Computed values

| compound | space group | functional | remark | formation energy referenced to the P6/mmm phases of ZrB2 and NbB2 [meV/atom] |
|---|---|---|---|---|
| Zr2NbB6 | R-3m | r2SCAN | doubtful: it includes the strain energy of another functional's geometry | -2.180 |